First-principles data

## Mg₂AuAg (space group P4/mmm, no. 123), neutral nitrogen interstitial, pure-element reservoirs, 32-atom supercell
SevenNet-0 (machine-learned potential) results
remark: doubtful: it relaxed to a cell whose proportions differ from the given one's by over 8%
formation energy E_f: 0.40 eV

## Zr₃Ta₂AlC₂ (space group P3m1, no. 156), neutral zirconium monovacancy (site 2 of 3), pure-element reservoirs, 32-atom supercell
PET-OMat-S (machine-learned potential) results
formation energy E_f: 4.83 eV

## Cd2SSe (space group I212121), neutral Se vacancy (site 1 of 2), 32-atom cell, from the pure elements
DFT-PBEsol results
formation energy E_f: 2.69 eV

## CaCuIn (space group P31m, no. 157), neutral copper monovacancy (next to 3 Ca and 6 In), pure-element reservoirs, 27-atom supercell
DFT-r2SCAN results
formation energy E_f: 0.33 eV